Simulation summary

formula; space group; system; method; remark; direct multiphonon hole capture cross-section at room temperature, charge state -1 [cm²]
bixbyite In2O3; Ia-3; vacancy of In next to a vacancy of O, on the In site with 6 O neighbours at a mean 2.19 Å, net spin 1 μB at charge 0 and 0 μB at charge -1; HISS + one-dimensional multiphonon theory with HSE06 coupling; "one charge is never the lowest (negative U); the host also self-traps holes; from an extrapolated curve; near or past the s-wave limit, so it only shows fast capture; such values missed their lab check badly, and real capture can be far faster"; 1.5e-14